DFT results

## MoOI₂/Mo₃Si(110) (Si-terminated)
rev-vdW-DF2 results
longest Mo-I bond length in the adsorbate: 2.99 Å
intra-adsorbate Mo–O bond length: 2.04 Å